Relaxed structures from a DFT study of these cases:
- S on Si's site with added H near the interface of Si3N4 on Si(001)
- S on Si's site near the interface of Si3N4 on Si(001)

They can include metastable forms and reference structures, such as a clean host or a free molecule. Learned potentials proposed many of the starting structures, and made any amorphous part.

A periodic cell (H19N72SSi162, charge +1), relaxed in HSE06:
254
Lattice="11.5491 0 0 0 11.5491 0 0.5542 0.4135 28.1478" pbc="T T T"
N 6.867 3.526 0.03
Si 6.564 8.94 0.032
N 11.415 5.005 0.096
N 6.552 10.628 0.115
H 0.092 5.98 0.25
N 4.045 3.94 0.456
N 4.155 0.215 0.562
Si 9.711 0.449 0.798
Si 9.933 4.54 0.977
Si 9.725 8.467 0.959
Si 2.49 3.463 1.139
Si 5.643 3.795 1.208
Si 2.549 11.518 1.232
Si 2.812 7.721 1.343
Si 5.639 11.404 1.404
Si 5.207 7.827 1.546
Si 9.962 2.356 2.22
Si 2.122 5.655 2.343
Si 9.772 6.38 2.365
Si 5.88 5.799 2.501
Si 9.63 10.197 2.48
Si 5.983 1.908 2.571
Si 2.16 9.638 2.581
Si 2.264 1.804 2.7
Si 5.707 9.672 2.925
Si 8.025 2.151 3.722
Si 0.177 6.043 3.701
Si 0.194 2.136 3.791
Si 7.867 6.038 3.756
Si 0.091 9.872 3.774
Si 3.962 5.762 3.881
Si 7.816 9.841 3.945
Si 4.139 1.922 4.055
Si 3.834 9.729 4.222
Si 0.165 4.098 5.113
Si 7.911 4.071 5.109
Si 0.147 7.91 5.148
Si 0.147 0.213 5.202
Si 7.877 0.261 5.224
Si 7.827 7.871 5.221
Si 4.033 3.92 5.299
Si 3.936 7.688 5.31
Si 3.991 0.116 5.496
Si 9.801 4.05 6.514
Si 9.766 7.834 6.541
Si 9.784 0.168 6.608
Si 2.048 4.021 6.561
Si 6.004 4.023 6.558
Si 2.011 7.83 6.609
Si 5.914 7.823 6.593
Si 1.998 0.19 6.692
Si 5.998 0.175 6.688
Si 9.773 2.149 7.918
Si 9.768 5.934 7.943
Si 9.75 9.736 7.935
Si 2.015 2.145 7.985
Si 5.953 2.14 7.98
Si 2.039 5.918 7.961
Si 5.946 5.919 7.961
Si 2.047 9.748 7.969
Si 5.949 9.738 7.97
Si 3.984 2.145 9.296
Si 7.871 2.149 9.333
Si 11.653 2.148 9.335
Si 3.994 5.938 9.296
Si 7.844 5.922 9.341
Si 11.681 5.931 9.317
Si 11.666 9.689 9.303
Si 4.002 9.751 9.304
Si 7.842 9.725 9.359
Si 11.615 11.671 10.527
Si 3.971 0.169 10.582
Si 7.836 0.186 10.618
Si 3.968 4.053 10.698
Si 11.671 4.074 10.719
Si 3.999 7.827 10.709
Si 7.813 4.042 10.77
Si 7.843 7.798 10.761
Si 11.713 7.797 10.75
Si 1.983 11.67 11.821
Si 5.886 0.191 11.948
Si 9.762 11.66 11.95
Si 2.061 4.102 12.074
Si 5.832 4.053 12.141
Si 9.769 4.074 12.089
Si 2.113 7.808 12.14
Si 5.888 7.791 12.13
Si 9.783 7.772 12.108
Si 1.941 2.031 13.12
Si 9.823 2.055 13.24
Si 5.981 9.841 13.285
Si 9.788 9.754 13.342
Si 2.05 9.862 13.303
Si 5.951 2.061 13.398
Si 5.851 5.901 13.646
Si 9.796 5.912 13.596
Si 2.142 5.915 13.651
H 3.143 1.889 13.955
Si 7.937 2.016 14.545
Si 4.036 10.113 14.527
Si 11.706 2.017 14.573
Si 7.874 9.738 14.682
Si 11.7 9.785 14.7
Si 7.823 5.843 14.938
Si 11.751 5.929 14.998
Si 4.011 6.012 15.246
S 4.805 2.221 15.327
Si 7.888 11.716 15.931
Si 4.133 8.338 15.974
Si 11.652 11.733 16.004
Si 7.883 3.746 16.087
Si 11.742 3.785 16.079
Si 7.795 7.87 16.147
Si 4.12 0.306 16.161
Si 11.836 7.996 16.237
H 9.62 9.824 17.135
Si 9.715 0.681 17.292
Si 9.818 3.15 17.289
Si 9.754 8.335 17.313
Si 2.001 0.291 17.375
Si 4.009 4.288 17.413
Si 2.352 8.722 17.37
Si 6.102 11.675 17.43
Si 5.945 8.557 17.459
Si 6.2 3.206 17.657
Si 1.781 3.32 17.765
N 6.174 10.119 18.227
N 2.136 10.292 18.226
N 6.33 1.549 18.466
N 1.622 1.658 18.483
N 2.77 7.439 18.501
N 5.646 7.358 18.684
H 6.392 6.684 18.812
N 9.819 3.992 18.879
N 1.29 4.555 18.935
H 11.586 7.214 18.86
H 6.93 10.064 18.919
N 6.709 4.336 18.958
N 4.014 5.053 19.237
Si 4.172 6.864 19.358
N 11.166 9.895 19.427
Si 9.963 11.159 19.405
Si 1.357 7.356 19.501
Si 9.854 8.72 19.623
Si 8.261 4.066 19.695
Si 11.315 4.252 19.774
Si 1.277 10.175 19.766
Si 0.801 1.374 20.057
N 8.793 10.08 20.132
N 10.698 0.872 20.238
Si 6.456 1.687 20.221
Si 5.422 4.274 20.159
Si 2.417 4.901 20.246
H 10.074 1.639 20.459
N 1.675 8.747 20.502
N 7.852 2.625 20.634
N 5.129 2.699 20.684
N 0.535 2.94 20.658
N 1.737 6.351 20.783
N 1.627 11.546 20.793
H 4.047 10.297 20.857
N 9.324 7.764 20.989
H 6.185 8.716 20.989
N 8.417 5.052 21.107
N 4.14 7.125 21.116
N 10.966 5.067 21.281
N 6.022 0.567 21.501
H 6.535 5.796 21.531
Si 2.581 7.733 21.501
N 5.774 5.133 21.587
Si 8.389 9.222 21.609
N 3.123 4.381 21.742
Si 9.618 6.159 21.702
N 6.66 9.232 21.725
N 4.023 10.406 21.87
Si 8.338 3.589 22.009
Si 11.273 3.49 22.052
Si 4.915 1.788 22.152
Si 4.293 5.701 22.186
Si 2.683 11.477 22.22
N 3.2 1.582 22.336
Si 5.734 10.577 22.292
N 9.816 2.767 22.383
H 11.61 8.773 22.509
Si 2.533 3.109 22.802
H 11.036 11.581 22.804
N 11.328 7.958 23.038
N 2.437 8.083 23.088
N 0.858 3.053 23.206
N 8.998 9.539 23.233
N 9.311 6.42 23.429
N 8.026 3.803 23.71
N 5.466 2.024 23.805
Si 9.844 8.083 23.835
N 2.118 10.845 23.786
N 10.912 11.53 23.812
N 8.249 0.941 23.864
Si 9.136 2.406 23.91
N 4.249 5.942 23.884
Si 1.133 7.428 23.92
N 6.084 10.815 23.997
N 1.398 5.787 24.07
H 4.453 7.926 24.229
Si 9.253 11.078 24.188
N 3.123 3.531 24.33
Si 2.688 9.256 24.299
Si 6.613 0.873 24.445
H 0.642 5.274 24.517
Si 8.418 5.321 24.488
Si 2.858 5.196 24.733
N 4.321 8.831 24.669
Si 12.018 2.752 24.832
Si 0.823 11.546 24.766
N 7.064 6.287 24.885
Si 5.513 5.637 25.009
N 10.314 2.52 25.066
Si 4.488 2.785 25.056
N 1.424 8.444 25.301
Si 5.581 9.765 25.283
N 1.324 1.49 25.519
N 10.119 8.404 25.55
N 5.245 4.137 25.773
N 11.975 4.097 25.884
N 8.822 10.831 25.857
N 9.137 4.879 26.017
N 11.917 10.719 26.137
N 6.588 0.999 26.183
Si 11.682 9.046 26.249
N 3.942 1.725 26.3
Si 10.338 3.727 26.251
N 6.997 8.832 26.275
Si 6.784 7.067 26.44
Si 8.834 9.221 26.354
N 2.832 5.33 26.469
N 5.205 6.512 26.548
N 4.762 10.571 26.509
Si 2.327 1.715 26.936
Si 5.049 0.623 26.993
H 4.054 10.027 26.982
Si 8.009 11.93 27.034
Si 4.455 5.055 27.059
Si 1.437 4.571 27.153
H 10.304 3.24 27.632
Si 8.592 5.074 27.683
N 7.799 6.575 27.689
Si 12.004 11.079 27.818
N 9.037 1.322 27.901
N 2.08 3.18 27.927
N 11.606 9.256 28.012
N 2.04 11.888 27.99
H 7.762 2.973 28.126
H 8.39 7.307 28.07
H 2.986 8.317 28.061
N 8.847 8.991 28.059

A periodic cell (H19N72SSi162, net moment 1 μB), relaxed in HSE06:
254
Lattice="11.5491 0 0 0 11.5491 0 0.5542 0.4135 28.1478" pbc="T T T"
N 6.874 3.537 0.033
Si 6.565 8.949 0.035
N 11.42 5.016 0.099
N 6.563 10.636 0.127
H 0.101 5.99 0.243
N 4.049 3.948 0.461
N 4.164 0.229 0.577
Si 9.717 0.462 0.788
Si 9.937 4.561 0.979
Si 9.723 8.475 0.962
Si 2.497 3.472 1.136
Si 5.648 3.81 1.206
Si 2.558 11.529 1.238
Si 2.825 7.741 1.332
Si 5.652 11.419 1.41
Si 5.214 7.847 1.55
Si 9.973 2.381 2.202
Si 2.135 5.675 2.325
Si 9.782 6.405 2.361
Si 5.89 5.821 2.495
Si 9.636 10.221 2.466
Si 5.995 1.932 2.565
Si 2.176 9.654 2.575
Si 2.278 1.823 2.696
Si 5.72 9.691 2.928
Si 8.04 2.193 3.702
Si 0.199 6.082 3.676
Si 7.879 6.076 3.747
Si 0.107 9.914 3.745
Si 0.209 2.184 3.765
Si 3.971 5.797 3.869
Si 7.831 9.878 3.936
Si 4.153 1.961 4.045
Si 3.845 9.764 4.218
Si 0.188 4.146 5.087
Si 7.933 4.113 5.093
Si 0.18 7.955 5.107
Si 0.172 0.264 5.157
Si 7.895 0.309 5.192
Si 7.856 7.912 5.21
Si 4.05 3.96 5.287
Si 3.954 7.724 5.3
Si 4.008 0.157 5.48
Si 9.815 0.236 6.548
Si 2.063 4.074 6.542
Si 6.026 4.074 6.537
Si 9.832 4.109 6.488
Si 9.818 7.89 6.502
Si 2.023 7.885 6.587
Si 5.938 7.875 6.57
Si 2.009 0.249 6.658
Si 6.021 0.23 6.656
Si 9.812 2.201 7.873
Si 2.052 5.977 7.938
Si 5.976 5.976 7.934
Si 9.82 6.002 7.907
Si 2.063 9.815 7.933
Si 5.982 9.799 7.932
Si 9.813 9.819 7.856
Si 2.034 2.198 7.958
Si 5.982 2.191 7.951
Si 4.021 9.837 9.248
Si 4.008 2.205 9.256
Si 7.919 2.204 9.278
Si 11.675 2.205 9.311
Si 4.013 6.017 9.253
Si 7.897 6.008 9.284
Si 11.71 5.99 9.319
Si 7.923 9.8 9.255
Si 11.687 9.799 9.274
Si 4.013 0.237 10.549
Si 7.916 0.224 10.535
Si 11.675 0.213 10.554
Si 3.999 4.125 10.634
Si 4.018 7.926 10.646
Si 7.891 4.117 10.677
Si 11.702 4.11 10.713
Si 7.912 7.915 10.668
Si 11.705 7.908 10.693
Si 5.975 0.285 11.838
Si 2.058 0.252 11.856
Si 9.79 11.711 11.942
Si 2.109 4.158 12.042
Si 5.917 4.172 11.986
Si 2.099 7.982 12.043
Si 5.959 8.001 11.992
Si 9.79 4.094 12.081
Si 9.798 7.819 12.088
Si 2.066 2.138 13.223
Si 5.976 2.178 13.185
Si 9.799 2.082 13.273
Si 9.794 9.793 13.327
Si 2.089 9.982 13.325
Si 5.972 9.998 13.27
Si 5.961 6.095 13.376
Si 2.056 6.079 13.453
Si 9.793 5.935 13.585
H 3.28 2.008 14.081
Si 7.837 2.018 14.534
Si 11.73 2.032 14.584
Si 4.054 10.362 14.597
Si 4.025 6.331 14.71
Si 7.866 9.77 14.659
Si 11.707 9.804 14.685
Si 7.781 5.852 14.897
Si 11.771 5.938 14.972
S 4.44 4.264 15.295
Si 4.126 8.466 15.941
Si 7.845 11.719 15.944
Si 11.651 11.726 16.009
Si 7.816 3.727 16.089
Si 11.762 3.783 16.106
Si 7.781 7.876 16.107
Si 11.839 7.994 16.216
Si 4.037 0.556 16.354
Si 4.014 2.946 16.935
H 9.614 9.804 17.14
Si 9.701 0.681 17.292
Si 9.795 3.163 17.276
Si 9.743 8.31 17.293
Si 2.344 8.66 17.395
Si 5.928 8.492 17.451
Si 6.08 11.621 17.5
Si 1.957 11.732 17.461
Si 6.26 3.007 17.772
Si 1.754 3.142 17.827
N 6.139 10.041 18.236
N 2.072 10.19 18.286
N 2.765 7.381 18.51
N 6.5 1.394 18.592
N 1.472 1.519 18.557
H 6.313 6.512 18.631
N 5.634 7.268 18.645
N 9.807 3.961 18.892
H 11.596 7.138 18.866
H 6.886 9.989 18.939
N 6.68 4.241 18.978
N 1.341 4.424 18.975
N 4.029 5.03 19.426
Si 4.173 6.765 19.371
Si 9.901 11.125 19.428
Si 1.364 7.282 19.52
N 11.11 9.862 19.465
Si 9.808 8.683 19.614
Si 8.249 4.023 19.725
Si 11.326 4.189 19.789
Si 1.223 10.099 19.819
Si 0.696 1.284 20.135
N 8.718 10.027 20.109
Si 5.377 4.226 20.191
Si 6.495 1.622 20.316
Si 2.49 4.837 20.261
N 10.595 0.787 20.361
N 1.629 8.671 20.54
H 9.982 1.561 20.594
N 5.134 2.626 20.709
N 7.856 2.605 20.709
N 0.46 2.861 20.698
N 1.764 6.281 20.795
H 4.022 10.215 20.901
N 1.563 11.472 20.858
N 9.307 7.738 20.997
N 8.408 5.038 21.119
H 6.114 8.594 21.125
N 4.167 7.127 21.152
N 10.965 5.041 21.284
Si 2.588 7.674 21.518
N 6.028 0.52 21.582
H 6.54 5.72 21.577
Si 8.354 9.185 21.609
N 5.79 5.047 21.655
Si 9.617 6.136 21.703
N 3.109 4.329 21.81
N 6.631 9.183 21.775
N 4.004 10.375 21.907
Si 11.255 3.477 22.081
Si 8.312 3.599 22.056
Si 4.892 1.75 22.182
Si 4.302 5.663 22.195
Si 2.658 11.438 22.249
Si 5.713 10.533 22.337
N 3.176 1.539 22.376
N 9.793 2.792 22.446
H 11.608 8.72 22.471
Si 2.517 3.075 22.847
H 11.027 11.568 22.814
N 11.319 7.939 23.045
N 2.426 8.053 23.105
N 0.837 3.027 23.238
N 8.988 9.531 23.23
N 9.301 6.408 23.434
N 5.448 2.008 23.832
N 7.995 3.803 23.76
Si 9.833 8.076 23.831
N 2.106 10.816 23.82
N 10.902 11.524 23.824
N 8.233 0.935 23.883
N 4.241 5.924 23.9
Si 1.119 7.405 23.929
Si 9.111 2.407 23.953
N 6.068 10.793 24.037
N 1.382 5.765 24.089
Si 9.242 11.071 24.188
H 4.439 7.905 24.267
Si 2.673 9.225 24.313
N 3.1 3.506 24.378
Si 6.596 0.858 24.457
H 0.629 5.25 24.534
Si 8.411 5.324 24.506
Si 2.851 5.181 24.739
N 4.304 8.811 24.705
Si 0.813 11.53 24.779
Si 11.994 2.73 24.858
N 7.058 6.291 24.904
Si 5.509 5.63 25.015
N 10.29 2.502 25.113
Si 4.482 2.778 25.079
N 1.407 8.416 25.316
Si 5.562 9.749 25.316
N 1.31 1.473 25.541
N 10.107 8.396 25.553
N 5.244 4.132 25.791
N 11.963 4.08 25.906
N 8.817 10.826 25.862
N 9.143 4.897 26.033
N 11.908 10.703 26.149
N 6.583 0.994 26.197
N 3.939 1.714 26.32
Si 10.327 3.728 26.275
N 6.988 8.83 26.294
Si 11.672 9.03 26.257
Si 8.828 9.217 26.357
N 2.826 5.332 26.479
Si 6.775 7.065 26.454
N 5.197 6.512 26.559
N 4.76 10.558 26.55
Si 2.322 1.71 26.945
Si 5.049 0.618 27.009
H 4.031 10.032 27.01
Si 8.01 11.931 27.036
Si 4.449 5.058 27.064
Si 1.435 4.569 27.159
H 10.287 3.265 27.663
Si 8.596 5.09 27.693
N 7.79 6.583 27.707
Si 12.006 11.072 27.823
N 9.039 1.33 27.896
N 2.08 3.18 27.935
N 11.609 9.248 28.023
N 2.043 11.884 28.003
H 7.764 2.983 28.123
H 8.381 7.319 28.08
H 3.002 8.347 28.051
N 8.846 8.994 28.063

A periodic cell (H19N72SSi162, charge -1), relaxed in HSE06:
254
Lattice="11.5491 0 0 0 11.5491 0 0.5542 0.4135 28.1478" pbc="T T T"
N 6.875 3.537 0.031
Si 6.567 8.948 0.035
N 11.421 5.015 0.096
N 6.563 10.635 0.123
H 0.111 5.985 0.254
N 4.052 3.948 0.458
N 4.166 0.228 0.574
Si 9.718 0.46 0.791
Si 9.939 4.56 0.981
Si 9.725 8.473 0.962
Si 2.499 3.471 1.136
Si 5.65 3.811 1.208
Si 2.559 11.529 1.238
Si 2.83 7.742 1.335
Si 5.653 11.419 1.41
Si 5.219 7.846 1.553
Si 9.974 2.379 2.207
Si 2.14 5.676 2.33
Si 9.786 6.402 2.364
Si 5.894 5.819 2.5
Si 9.64 10.217 2.469
Si 5.997 1.931 2.567
Si 2.18 9.655 2.579
Si 2.28 1.823 2.697
Si 5.724 9.692 2.93
Si 8.041 2.191 3.708
Si 0.204 6.08 3.682
Si 0.213 2.182 3.769
Si 7.883 6.073 3.754
Si 0.111 9.911 3.752
Si 3.975 5.795 3.876
Si 7.835 9.876 3.942
Si 4.155 1.959 4.049
Si 3.85 9.762 4.222
Si 0.193 4.143 5.094
Si 7.937 4.11 5.102
Si 0.187 7.951 5.116
Si 0.177 0.262 5.165
Si 7.898 0.307 5.201
Si 7.862 7.91 5.219
Si 4.055 3.958 5.294
Si 3.959 7.723 5.307
Si 4.013 0.156 5.486
Si 6.03 4.069 6.549
Si 9.838 4.106 6.496
Si 9.826 7.884 6.511
Si 9.82 0.234 6.556
Si 2.069 4.07 6.552
Si 2.031 7.88 6.6
Si 5.942 7.871 6.58
Si 2.014 0.246 6.667
Si 6.025 0.229 6.666
Si 9.816 2.199 7.884
Si 5.98 5.972 7.946
Si 9.819 5.996 7.919
Si 2.074 9.813 7.946
Si 5.987 9.796 7.943
Si 9.819 9.814 7.864
Si 2.045 2.193 7.97
Si 5.987 2.187 7.968
Si 2.062 5.971 7.953
Si 4.013 2.199 9.278
Si 7.928 2.2 9.293
Si 11.683 2.203 9.319
Si 4.021 6 9.275
Si 7.897 5.991 9.302
Si 11.714 5.984 9.327
Si 4.03 9.843 9.268
Si 7.93 9.799 9.261
Si 11.694 9.802 9.284
Si 7.912 0.215 10.544
Si 4.057 0.236 10.583
Si 11.693 0.215 10.57
Si 4.032 4.111 10.669
Si 7.87 4.106 10.705
Si 11.711 4.106 10.726
Si 4.027 7.921 10.652
Si 7.911 7.91 10.67
Si 11.708 7.906 10.698
Si 2.082 0.262 11.87
Si 6.014 0.363 11.887
Si 9.795 11.717 11.94
Si 2.105 7.98 12.046
Si 5.964 7.989 12.004
Si 2.121 4.147 12.054
Si 5.93 4.052 12.059
Si 9.789 4.086 12.08
Si 9.797 7.819 12.091
Si 5.98 10.013 13.245
Si 2.029 2.139 13.257
Si 9.745 2.081 13.284
Si 9.791 9.798 13.326
Si 2.096 9.983 13.326
Si 5.686 2.121 13.401
Si 5.956 6.057 13.359
Si 2.06 6.076 13.457
Si 9.786 5.929 13.584
H 3.187 2.022 14.185
Si 7.745 2.017 14.461
Si 11.676 2.031 14.572
Si 4.064 10.381 14.585
Si 4.032 6.342 14.709
Si 7.858 9.778 14.657
Si 11.708 9.808 14.681
Si 7.77 5.843 14.895
Si 11.767 5.937 14.968
S 4.48 4.295 15.323
Si 4.124 8.481 15.922
Si 7.841 11.746 15.919
Si 11.652 11.729 16.007
Si 7.811 3.698 16.06
Si 11.751 3.78 16.099
Si 7.777 7.874 16.095
Si 11.837 7.995 16.211
Si 4.037 0.578 16.326
Si 4.009 2.953 16.928
H 9.609 9.804 17.148
Si 9.695 0.678 17.279
Si 9.786 3.159 17.265
Si 9.737 8.309 17.284
Si 5.923 8.499 17.435
Si 2.346 8.666 17.384
Si 1.97 11.738 17.449
Si 6.08 11.629 17.477
Si 6.257 3.009 17.757
Si 1.754 3.149 17.813
N 6.13 10.049 18.223
N 2.073 10.194 18.283
N 2.766 7.389 18.508
N 6.497 1.395 18.586
N 1.476 1.525 18.552
H 6.308 6.517 18.613
N 5.635 7.278 18.642
N 9.803 3.961 18.889
H 11.593 7.145 18.865
H 6.884 9.998 18.918
N 6.678 4.242 18.973
N 1.337 4.429 18.97
N 4.027 5.038 19.427
Si 4.174 6.772 19.363
Si 9.9 11.128 19.412
Si 1.364 7.29 19.513
N 11.109 9.863 19.464
Si 9.808 8.683 19.604
Si 8.246 4.024 19.716
Si 11.322 4.19 19.779
Si 1.222 10.103 19.809
Si 0.695 1.287 20.121
N 8.719 10.028 20.105
Si 5.377 4.228 20.181
Si 6.491 1.624 20.303
Si 2.485 4.843 20.252
N 10.595 0.786 20.354
N 1.628 8.677 20.54
H 9.982 1.565 20.567
N 5.131 2.63 20.706
N 7.852 2.606 20.705
N 0.457 2.862 20.692
N 1.762 6.287 20.791
H 4.018 10.208 20.899
N 1.562 11.475 20.853
N 9.309 7.74 20.996
N 8.404 5.039 21.115
N 4.167 7.132 21.15
H 6.122 8.61 21.105
N 10.963 5.043 21.279
Si 2.587 7.677 21.511
N 6.027 0.524 21.578
H 6.536 5.722 21.571
Si 8.357 9.189 21.6
N 5.787 5.047 21.651
Si 9.614 6.136 21.695
N 3.102 4.334 21.806
N 6.632 9.185 21.771
N 4.003 10.377 21.905
Si 8.309 3.599 22.049
Si 11.254 3.478 22.073
Si 4.892 1.753 22.175
Si 4.299 5.665 22.186
Si 2.655 11.441 22.239
Si 5.713 10.537 22.329
N 3.176 1.542 22.374
N 9.792 2.795 22.443
H 11.608 8.707 22.449
Si 2.515 3.078 22.84
H 11.027 11.572 22.811
N 11.32 7.942 23.045
N 2.426 8.055 23.101
N 0.835 3.03 23.234
N 8.987 9.533 23.227
N 9.3 6.409 23.43
N 5.448 2.01 23.829
N 7.994 3.804 23.756
Si 9.832 8.078 23.825
N 2.105 10.819 23.815
N 10.902 11.526 23.821
N 8.233 0.936 23.881
Si 9.11 2.409 23.948
N 4.24 5.925 23.896
Si 1.119 7.408 23.926
N 6.068 10.795 24.032
N 1.381 5.768 24.09
Si 9.242 11.071 24.184
H 4.44 7.909 24.259
Si 2.674 9.228 24.307
N 3.099 3.507 24.374
Si 6.596 0.859 24.453
H 0.628 5.252 24.533
Si 8.411 5.325 24.501
Si 2.851 5.182 24.735
N 4.304 8.812 24.701
Si 0.813 11.531 24.775
Si 11.994 2.732 24.853
N 7.057 6.29 24.901
Si 5.507 5.63 25.011
N 10.289 2.503 25.109
Si 4.481 2.779 25.074
N 1.408 8.419 25.313
Si 5.563 9.75 25.311
N 1.309 1.474 25.538
N 10.108 8.396 25.549
N 5.243 4.132 25.787
N 11.963 4.079 25.905
N 8.817 10.826 25.859
N 9.143 4.897 26.03
N 11.908 10.705 26.146
N 6.584 0.994 26.194
N 3.939 1.714 26.317
Si 10.327 3.728 26.272
N 6.989 8.83 26.291
Si 11.672 9.032 26.253
Si 8.829 9.216 26.354
N 2.827 5.331 26.476
Si 6.774 7.065 26.451
N 4.76 10.559 26.545
N 5.197 6.512 26.555
Si 2.323 1.709 26.942
Si 5.05 0.618 27.006
H 4.035 10.031 27.009
Si 8.011 11.93 27.034
Si 4.45 5.057 27.061
Si 1.436 4.568 27.157
H 10.283 3.263 27.659
Si 8.598 5.09 27.692
N 7.791 6.582 27.702
Si 12.007 11.073 27.822
N 9.042 1.326 27.895
N 2.083 3.179 27.932
N 11.609 9.248 28.019
N 2.045 11.883 28
H 7.766 2.983 28.124
H 8.38 7.319 28.079
H 3.008 8.348 28.053
N 8.848 8.994 28.06
